DFT results

r2SCAN meta-GGA gives polar orthorhombic (Pca21) HfO2 with Si on 6.25% of the cation sites ((111) film at -1% biaxial strain, one quasi-random Hf30Si2O64 cell) (remark: not checked against measurements; the polar phase is strongly distorted) a mean static permittivity (at fixed strain) of 23.8, a static permittivity normal to the film (at fixed strain) of 23.5, a mean optical permittivity of 4.60, a static permittivity along the long axis a (at fixed strain) of 18.4, a static permittivity along b (at fixed strain) of 26.1 and a static permittivity along the polar axis c (at fixed strain) of 26.8.
r2SCAN meta-GGA predicts that the P21/c phase of HfO2 (-2% biaxial strain relative to the polar phase's (111) plane, lowest-energy orientation for this phase) (remark: not checked against measurements; the monoclinic phase is strongly distorted) has a mean static permittivity (at fixed strain) of 20.2, a static permittivity normal to the film (at fixed strain, with its long axis at about 55° to the film's normal, its twofold axis at about 55° to the film's normal and the normal within its acute angle) of 19.5, a mean optical permittivity of 4.54, a lowest principal static permittivity (at fixed strain) of 14.5, a middle principal static permittivity (at fixed strain) of 19.9 and a highest principal static permittivity (at fixed strain) of 26.2.